Simulation summary

In on Si's site in HfSiO4 [I41/amd] was studied in r²SCAN with HSE06 band edges (remark: a charge may not be stable; an unsure finite-size correction; the carriers may be the host's own; the host's gap may be too narrow; the carriers probably lie mostly on the host's atoms; this method missed its lab check), where its ε(3+/2+) − E_v equals 0.27 eV and its E_c − ε(3+/2+) equals 6.97 eV.
Within HSE06 on r²SCAN geometries, an O atom (bonded to 2 Ga and 1 Zn; 2.38 Å from the defect) at an O vacancy holding two H (charge 0; as two H on metals; the missing O was bonded to 3 Ga; nearest metals Ga at 1.6 Å, Ga at 2.2 Å, Ga at 3.1 Å, Zn at 3.2 Å and Ga at 3.3 Å) in amorphous Ga-Zn oxide (Ga:Zn = 2:1) (remark: such values missed their lab check; a learned potential made the glass) is found to have a ¹⁷O quadrupole coupling C_Q (eQV_zz/h) of 5.11 MHz.
Sb-substituted C54-TiSi2(111) (Si-terminated, one Si → Sb, site depth 3.1 Å) (a < b < c setting) was studied in r²SCAN+rVV10 on rescaled rev-vdW-DF2 geometries (remark: the same calculation in rev-vdW-DF2 missed its lab check on pure metals; the clean surface is partly reconstructed), where its ΔE_sub (Sb from SbH3(g) − 3/2 H2(g), Si to Si(s)) equals -0.18 eV and its energy of segregation from the corresponding site 4.4 Å deep to this site (negative if favorable) equals -0.03 eV.
One He atom in TiO2 with an amorphous structure (static structure, most stable location in one simulation box, center-to-nearest-atom distance in undisturbed glass: 2.49 Å, shortest contact: He···O 2.52 Å) was studied in r²SCAN+rVV10 (remark: a learned potential made the glass), where its highest harmonic vibrational wavenumber of the guest in the rigid glass equals 320 cm-1, its 2nd highest harmonic frequency of the guest (host atoms fixed) equals 280 cm-1 and its 3rd highest harmonic frequency of the guest (host atoms fixed) equals 220 cm-1.
Within PBEsol on r²SCAN geometries, the inclusion of four hexagonally stacked layers on (111) in Ir [Fm-3m] (both faces together) (remark: not checked against measurements) is found to have a planar fault energy of 828 mJ/m².
Within scalar-relativistic ωB97M-V, an isolated neutral He–F atom pair (lowest potential curve found, separated-atom asymptote set to zero) (remark: not checked against measurements) is found to have an interatomic potential at 2 Å of 0.049 eV and an interatomic potential at 2.2 Å of 0.013 eV.
Within ωB97M-V/SMD//B3LYP-D4, Si-Si scission by HF(aq) (Si model cluster: SiH2(OH)-Si(SiH3)3) (3 additional explicit H₂O, etchant at 1 mol L⁻¹, associative reaction path) (remark: this method missed its lab check; the vibrations don't confirm a saddle) is found to have an electronic energy of transition state 2, where the silicon–silicon bond breaks, relative to infinitely separated reactants of -10.5 kJ/mol.
An O atom (bonded to 1 In, 2 Ga and 1 Zn; 3.91 Å from the defect) at interstitial H (charge -1; as H on metal; nearest metals Ga at 1.9 Å, In at 1.9 Å, Ga at 3.2 Å, Ga at 3.2 Å and Ga at 3.4 Å) in glassy InGaZnO4 was studied in LAK on r²SCAN geometries (remark: such values missed their lab check; a learned potential made the glass; usually not the lowest form at this charge; includes a lasting rearrangement of the glass), where its ¹⁷O quadrupole coupling C_Q (eQV_zz/h) equals -2.11 MHz.